Calculated properties

| formula | system | method | net spin on all the N atoms [electrons] | net spin on all the Si atoms [electrons] |
|---|---|---|---|---|
| beta-Si3N4 | antisite nitrogen on the silicon sublattice (NSi), q = 0, S = 1/2, approximately C1 symmetry | DD-PBE0 on HSE06 geometries | 0.92 | 0.08 |